| Crystal | Space group | System | Functional | Remark | Result |
|---|---|---|---|---|---|
| TlI-type SnS | - | Br_S | a hydrogen-like model (on r2SCAN+rVV10's band mass) | a hydrogen-like estimate | deepest defect level from the nearest band edge (HSE06) 0.00 eV; HSE06 bromine donor ionization energy 0.00 eV |
| BiSb7Te12 | C2/m | Br on Te's site | a hydrogen-like model (on r2SCAN+rVV10's band mass) | a hydrogen-like estimate | deepest defect level from the nearest band edge (HSE06) 0.00 eV; HSE06 bromine donor ionization energy 0.00 eV |
| CaSr2O3 | P-3m1, No. 164 | La_Sr | the study of a defect in HSE06 (in r2SCAN+rVV10's lattice) | - | deepest defect level from the nearest band edge (HSE06) 0.11 eV; HSE06 lanthanum donor ionization energy 0.11 eV |
| SrCaS2 | P4/mmm | Cl on S's site | a hydrogen-like model (on r2SCAN+rVV10's band mass) | a hydrogen-like estimate | deepest defect level from the nearest band edge (HSE06) 0.04 eV; HSE06 dopant donor ionization energy EC − ED 0.04 eV |
| Cd3B2O6 | P-1, No. 2 | F_O | a hydrogen-like model (on r2SCAN's band mass) | a hydrogen-like estimate | deepest defect level from the nearest band edge (HSE06) 0.06 eV; HSE06 dopant donor ionization energy EC − ED 0.06 eV |
| BiBa3As | P21/c, No. 14 | Se_As | a hydrogen-like model (on r2SCAN+rVV10's band mass) | a hydrogen-like estimate | deepest defect level from the nearest band edge (HSE06) 0.01 eV; HSE06 selenium donor ionization energy 0.01 eV |
| orthorhombic ZnGeN2 | - | Te_N | a hydrogen-like model (on r2SCAN's band mass) | a hydrogen-like estimate | deepest defect level from the nearest band edge (HSE06) 0.03 eV; HSE06 tellurium donor ionization energy 0.03 eV |